DFT results

DFT-PBE predicts that the (001) surface of GeO2 in C2/m (19.2 Å film) has a CBM depth below vacuum of 5.88 eV. In experiments on SiC (hexagonal, P63mc), the mean surface energy is 3 J/m². DFT (LDA) gives rocksalt carborundum(001) surface in Fm3̄m (film thickness 12.2 Å) a surface formation energy of 1.70 J/m². revPBE predicts that YCoNi₄ intermetallic in Cmmm has a density of states N(E) averaged over approximately EF ± 0.4 eV of 1.116 states/eV per atom, a spin polarization around the Fermi energy of -48.29 % and a largest atomic spin magnetic moment of 1.452 Bohr magnetons. DFT-PBE predicts that a (100) slab of Cu₂NiSn intermetallic in Pmn2₁ (film thickness 6.4 Å) (remark: doubtful: it includes the strain energy of another functional's geometry) has a surface formation energy of 1.15 J/m². PET-OMat-S (machine-learned potential) gives Sn replacing Ti in ordered Hf₁.₅Ti₀.₅N in Cc (on 1 of 6 sublattice sites) an energy of substitution of 2.89 eV. SevenNet-l3i5 (machine-learned potential) predicts that neutral antisite B on the Al sublattice in AlBN₂ in Cm (32-atom cell, chemical potentials of the pure elements) (remark: doubtful: it includes the strain energy of another functional's geometry) has an E_form of 1.03 eV. HSE06+D3(BJ) gives F substituting for O (site 2 of 4) in CaZn3O4 in R3m (25% F) a computed width of the largest electronic gap close to EF of 1.271 eV and a computed E_LUMO − E_HOMO of 0.000 eV. PET-OMAD-S+D3(BJ) (machine-learned potential) gives a neutral Te-on-Se antisite (site 1 of 2) in Zn4Se2STe in Pm (32-atom cell, from the pure elements) an E_form of 0.64 eV. PBE+D3(BJ) predicts that an isolated sheet of ordered In₀.₅Ga₀.₅S in P3m1 (2-layer stack) has an average nearest-neighbor distance ⟨dNN⟩ of 2.443 angstrom, a thickness d from the bottommost to the topmost atom of 12.88 angstrom and a mean spacing of neighbouring layers of 7.818 angstrom. DFT-PBEsol predicts that neutral antisite Sb on the P sublattice in ordered NaMgSb₀.₇₅P₀.₂₅ in Cm (calculated in a cell of 48 atoms) has a computed width of the largest electronic gap close to EF of 0.510 eV and a computed E_LUMO − E_HOMO of 0.510 eV. DFT (LDA) gives a sheet of NbSSe in P63mc (4 layers) a density of states N(E) averaged over approximately EF ± 0.2 eV of 0.902 states/eV per atom. DFT-PBE gives MoCoSi in F-43m a lattice constant a of 5.546 angstrom, a density ρ of 7.124 g/cm³, an average nearest-neighbor distance ⟨dNN⟩ of 2.401 angstrom and a shortest interatomic distance d_min of 2.401 angstrom. DFT-r2SCAN gives Ta replacing W in ordered W₀.₅Mo₀.₅SSe in P6̄m2 (on 1 of 4 sublattice sites) (remark: doubtful: it includes the strain energy of another functional's geometry) an energy of substitution of -0.58 eV. DFT-r2SCAN predicts that ordered Cd₀.₅Zn₀.₅Te(112̄0) surface in R3m (film thickness 9.0 Å) has an ionization potential of 5.57 eV. revTPSS predicts that molybdenum tungsten nitride (MoW₂N₃) in R32 has a density of states N(E) averaged over approximately EF ± 0.4 eV of 0.544 states/eV per atom. optB86b-vdW predicts that the (010) surface of Mg2SnS3 in Immm (13.7 Å film) has an ionization potential of 4.48 eV.